Simulation summary

Q: What does PBEsol at r2SCAN's lattice give for a nearest-neighbor C_O–Sc_Hf pair in m-hafnium oxide (C1-symmetric defect at the 3-fold O site, q = +3)?
A: The average C–O bond length over 2 bonds to the defect C is 1.342 angstrom.

Q: What does HSE06 at r2SCAN's lattice give for a nearest-neighbor C_O–Ge_In pair in bixbyite indium oxide (defect charge +3, C1 point symmetry)?
A: The average C–O bond length over 2 bonds to the defect C is 1.277 angstrom.

Task: estimate the PBEsol at r2SCAN's lattice result for a nearest-neighbor C_Si–Li_i pair in α-quartz silica (P3221, #154) (defect charge +1, C2 point symmetry).
Answer: average C–O bond length over 2 bonds to the defect C 1.368 angstrom